First-principles data

In experiments on LaFeO3 (Pnma), a = 3.92 Å (perovskite, on the paper's own axes). When orthorhombic LaFeO₃ is calculated with BLYP, the lattice constant a is 5.752 Å, the lattice constant b is 7.973 Å and the lattice constant c is 5.616 Å.